Simulation summary

compound; symmetry; system; theory; remark; frequency of resonant phonon scattering [THz]
4H-SiC; -; vanadium dopant on a Si site, 4H polytype, quasi-cubic (k) Si site, charge -1, 2 unpaired electrons; PBEsol (partly with r2SCAN force constants) + T-matrix; "not checked against measurements; the defect's scattering is probably a little low; a weak resonance can come from the cell's size; leaves out scattering by the defect's spin or reorientation; from a small supercell, whose images affect the defect strongly; sensitive to a small gap between the defect's levels"; 4.5
C; Fd-3m; Ti on C's site, neutral; r2SCAN + T-matrix; not checked against measurements; 7.0
wurtzite AlN; P63mc; Bi on Al's site, neutral; r2SCAN + T-matrix; not checked against measurements; 2.3
BN; F-43m; W on B's site, neutral, 1 unpaired electron; PBEsol (partly with r2SCAN force constants) + T-matrix; "not checked against measurements; leaves out scattering by the defect's spin or reorientation; from a small supercell, whose images affect the defect strongly; the force constants are rough; sensitive to a small gap between the defect's levels"; 3.5